| crystal | symmetry | theory | electric field gradient V$_{zz}$ at Na [×10²¹ V/m²] | η$_Q$(Na) | Na quadrupolar coupling magnitude [MHz] | highest Na NQR frequency [MHz] | electric field gradient V$_{zz}$ at Mn [×10²¹ V/m²] | η$_Q$(Mn) |
|---|---|---|---|---|---|---|---|---|
| Na$_2$MnNpCl$_8$ | P2/m, #10 | r²SCAN+U | 0.70 | 0.37 | 1.75 | 0.893 | -8.10 | 0.23 |